Compound	Symmetry	System	Method	Result
intermetallic Cr2Co	Fd-3m	ε_biax = -1% in the (111) plane	r²SCAN	energy relative to the unstrained cell 3.142 meV/atom; mean in-plane stress, positive in tension -4.468 GPa
antimonselite (antimony selenide)	-	+2% [001] uniaxial strain, lateral dimensions fixed	rVV10	energy relative to the unstrained cell 1.570 meV/atom; uniaxial stress, positive in tension 0.830 GPa